At the RPBE//r2SCAN+rVV10 level, the reaction Al(acac)2* + F* → Al vacancy + AlF(acac)2(g) at a top Al atom (originally bonded to 2 O and 2 F) on a-Al2O3 with 7.2 F/nm² (cell area 1.11 nm²) (remark: not checked against measurements; crowded by its periodic images; one patch of a glass that a learned potential made; the surface is metastable, as it has a lower form) shows a desorption energy of the etch product of -0.29 eV. At the ωB97M-V//r2SCAN+rVV10 level, the reaction Al(Me2amd)* + 2 F* → Al vacancy + AlF2(Me2amd)(g) (Me2amd = N,N'-dimethylacetamidinate) at a top Al atom (originally bonded to 5 F) on amorphous-state AlF3 (cell area 1.39 nm²) (remark: not checked against measurements; one site of one small amorphous model) shows a desorption energy of the etch product of 3.84 eV. At the HSE06-D3(BJ)//r2SCAN+rVV10 level, the reaction Hf(hfac)3* + Cl* → Hf vacancy + HfCl(hfac)3(g) at a top Hf atom (originally bonded to 4 O and 3 Cl) on HfO2(-111) (monoclinic, chlorinated surface, 9.2 Cl/nm²) (cell area 1.31 nm²) (remark: not checked against measurements; a state may be metastable; crowded by its periodic images; includes the strain of a crowded layer; may include a rearrangement of the surface) shows a desorption energy of the etch product of 1.91 eV.